Calculated properties

Ag<sub>2</sub>HgPbS<sub>2</sub>Te<sub>2</sub> (Aem2), on the lattice of Ag2HgGeS2Te2
functional: DFT (PBEsol)
calculated VBM–CBM gap: 0.00 eV

In3GaP3Bi (Cm)
functional: sX-LDA
calculated VBM–CBM gap: 0.00 eV

O<sub>2</sub>Pu<sub>2</sub>Se (P-3m1)
functional: hybrid DFT (HSE06)
remark: doubtful
calculated VBM–CBM gap: 0.00 eV

C<sub>14</sub>H<sub>12</sub>O<sub>8</sub>S<sub>4</sub> (P-1), +1% uniaxial strain along [001]
functional: DD-r2SCANH
calculated VBM–CBM gap: 2.77 eV

Ge<sub>6</sub>S<sub>3</sub>Se<sub>2</sub>Te (Cm), -1.2% biaxial strain in the (001) plane
functional: DFT (PBEsol)
remark: doubtful: the gap is so narrow that the bands may be crossed or inverted
calculated VBM–CBM gap: 0.03 eV

MoF6 (P-31m), at 1.5 GPa
functional: HSE06+D3
calculated VBM–CBM gap: 5.98 eV

K<sub>2</sub>O<sub>7</sub>PbSn<sub>2</sub>Sr (P3)
functional: LAK
calculated VBM–CBM gap: 3.22 eV

IrO<sub>12</sub>Y<sub>6</sub> (R-3)
functional: DFT (r2SCAN)
calculated VBM–CBM gap: 0.99 eV

Y5Rh2O12 (C2/m), at 16 GPa
functional: DFT (PBEsol)
calculated VBM–CBM gap: 0.00 eV

AlAs<sub>2</sub>Ga<sub>2</sub>P (Imm2)
functional: hybrid DFT (HSE06)
calculated VBM–CBM gap: 2.09 eV

Fe<sub>7</sub>Mn (I4/mmm)
functional: BEEF-vdW
calculated VBM–CBM gap: 0.00 eV

hawleyite (CdS), +2.25% shear strain between [110] and [001]
functional: hybrid DFT (HSE06)
calculated VBM–CBM gap: 2.05 eV
measured: unstrained CdS (sphalerite, F-43m): band gap = 2.42 eV (298 K)

CaO<sub>9</sub>Ta<sub>7</sub> (P4/mmm), on the lattice of BaTa7O9
functional: hybrid DFT (HSE06)
calculated VBM–CBM gap: 0.00 eV

RhCu4Ag4 (I4/mmm)
functional: hybrid DFT (HSE06)
calculated VBM–CBM gap: 0.00 eV

HfO<sub>10</sub>V<sub>2</sub>W (P4)
functional: hybrid DFT (HSE06)
calculated VBM–CBM gap: 2.45 eV

Zr2S3Se (Fmm2), at 16 GPa
functional: HSE06+D3(BJ)
calculated VBM–CBM gap: 0.00 eV

RuTa (P4/nmm)
functional: DFT (r2SCAN)
calculated VBM–CBM gap: 0.00 eV

Ag2CdGeTe3Se (Cm)
functional: GW (G0W0 from HSE06)
calculated VBM–CBM gap: 0.63 eV

AsBiCa<sub>2</sub>Cd (Cmc2<sub>1</sub>), on the lattice of Ca2CdSbBi
functional: DFT (PBEsol)
calculated VBM–CBM gap: 0.18 eV

Al<sub>3</sub>Ga<sub>3</sub>In<sub>2</sub>N<sub>8</sub> (P3m1)
functional: evGW0@r2SCAN
calculated VBM–CBM gap: 2.32 eV

CuSn2As3 (Cc), +4.5% shear strain between [100] and [010]
functional: DFT (r2SCAN)
calculated VBM–CBM gap: 0.00 eV

AlO<sub>3</sub>Y perovskite, +1% biaxial strain in the (001) plane
functional: hybrid DFT (HSE06)
calculated VBM–CBM gap: 7.51 eV

BaSr3Pt4Te4 (C2/m)
functional: hybrid DFT (HSE06)
calculated VBM–CBM gap: 0.00 eV

C<sub>10</sub>H<sub>4</sub>F<sub>3</sub>NO<sub>2</sub>S (P2<sub>1</sub>/c)
functional: DD-r2SCANH
calculated VBM–CBM gap: 5.47 eV

Ba2CaTaO6 (C2/m), +1% biaxial strain in the (001) plane
functional: DFT (PBEsol)
calculated VBM–CBM gap: 0.00 eV

orthorhombic Br<sub>3</sub>CsPb, -2.4% uniaxial strain along [010]
functional: SOGGA11-X
calculated VBM–CBM gap: 5.42 eV

In2RuAlO6 (R-3)
functional: DFT (r2SCAN)
remark: doubtful: the gap is so narrow that the bands may be crossed or inverted
calculated VBM–CBM gap: 0.05 eV

Cs<sub>6</sub>NbS<sub>8</sub>Ta (P-43m)
functional: hybrid DFT (HSE06)
calculated VBM–CBM gap: 3.51 eV

GaP<sub>2</sub>Zr<sub>6</sub> (P-62m), +3% biaxial strain in the (0001) plane
functional: MVS
calculated VBM–CBM gap: 0.00 eV

AuV (P4/mmm)
functional: PBEsol+SOC
calculated VBM–CBM gap: 0.00 eV

BaILuO<sub>6</sub> (P312)
functional: PBEsol+SOC
calculated VBM–CBM gap: 2.12 eV

Bi<sub>2</sub>NiSc (P4/nmm), at 2 GPa
functional: PBEsol+DMFT
calculated VBM–CBM gap: 0.00 eV